Calculated properties

HSE06 predicts that ε-Cu₃Sn (#59) (applied [010]–[100] shear of +4.5%) has a minimum optical phonon frequency ω_min at the Γ point (imaginary modes negative) of 87.87 cm⁻¹. HSE06+D3 gives GeF₄ (#217) (pressure: 1 GPa) a calculated band gap of 8.01 eV.